DFT results

Crystal	Symmetry	Theory	Remark	Highest-frequency Γ mode without LO–TO splitting [cm-1]
S10Sn4V	C2/m, No. 12	PET-OMat-S+D3(BJ) (machine-learned potential)	without LO-TO splitting	334
In3Ga2Sb5	C2	SevenNet-0+D3(BJ) (machine-learned potential)	without LO-TO splitting	184